formula & case & method & remark & equilibrium charge state with E$_F$ = E$_{VBM}$ of GaN [e] & stable charge state for the Fermi level at the GaN conduction band minimum [e] \\
\hline
missing nitrogen atom with 2 added hydrogen atoms near the interface of Si$_3$N$_4$ with the polar faces of GaN & 1.5 Å inside the a-Si$_3$N$_4$ layer, measured from interface 1 with the Ga-face (0001) of GaN & HSE & one site in one model; shallow levels aren't counted; the passivant doesn't stay bonded at the defect; the defect moves or rebonds away from this site & 3 & -1 \\